Simulation summary

compound; case; functional; remark; ΔE vs. bulk rutile (P42/mnm) + free HF at 0 K [meV per cation]; excess energy of the underlying bulk polymorph over bulk rutile (P42/mnm) [meV per cation]
unsupported orthorhombic TiO₂(100) film (α-PbO₂ type, Pbcn, 6 cation layers); indexed on a 4.5 × 5.5 × 4.9 Å cell, with 1 HF taken up on each face per 27 Å² cell; r²SCAN+rVV10; "not checked against measurements; these methods wrongly put other TiO2 phases below rutile"; 105.1; -26.6